Calculated properties

Calculations on the neutral point defect Liᵢ in rhombohedral SrLa₂RuO₆ (R-3) (30-atom cell) with HISS yield a theoretical widest gap near the Fermi level of 2.757 eV, a theoretical gap between filled and empty levels of 2.757 eV, a net spin moment of the cell of 5 μB and a largest spin moment on one atom of 1.437 μB.